{"formula": "CaAuLi", "sg": "Imm2", "case": "at 1.5 GPa", "xc": "r2SCAN", "longest distance from Li to its first shell of neighbours [Å]": 3.304, "change in volume [%]": -3.295}
{"formula": "orthorhombic LiSb3O4Cl2", "sg": "Amm2, #38", "xc": "HSE06", "longest distance from Li to its first shell of neighbours [Å]": 2.063}
{"formula": "monoclinic Li3BrICl", "sg": "Cc, #9", "case": "-1.5% biaxial strain in the (100) plane", "xc": "r2SCAN", "longest distance from Li to its first shell of neighbours [Å]": 2.768, "strain normal to the (100) plane [%]": 1.100}
{"formula": "monoclinic RbLiCd3O4", "sg": "Cm, #8", "case": "+1% uniaxial strain along [010]", "xc": "HSE06", "longest distance from Li to its first shell of neighbours [Å]": 2.108, "mean transverse strain [%]": -0.342}